Computed values

Q: What does hybrid DFT (HSE06) give for Pt2KTe3 (R-3m, No. 166)?
A: The theoretical band gap is 0.95 eV.

Task: estimate the DFT (r2SCAN) result for Eu3LiN2 (R-3m, No. 166).
Answer: density 6.06 g/cm³, energy above competing phases -1 meV/atom, cohesive energy 3.82 eV/atom and states at Fermi level 0.93 per eV per atom